With r2SCAN, we obtain for cerium europium erbium nitride (Ce$_{3}$EuErN$_{5}$) (R3m) (remark: 4f moments left out; the magnetic order is undecided) a highest magnetic moment on any atom of 6.52 μB, a saturation magnetisation μ_0M_s of 0.00 T, a Fermi-level spin polarization magnitude of 0.00 % and a min(E$_{non}$-FM) − E$_{FM}$ of -1 meV per magnetic atom.

With r2SCAN, we obtain for lanthanum magnesium titanium nitride (LaMgTiN$_{3}$) (Pna2$_{1}$) an atomic volume of 15 Å^3/atom.

With r2SCAN, we obtain for a pyroxene-type BiGaO$_{3}$(010) slab an ionisation energy of 4.9 eV.

Calculations on lithium barium arsenide (LiBaAs) (P$\bar{6}$m2) with r²SCAN+rVV10 yield a formation energy from the elements of -1.1 eV per atom.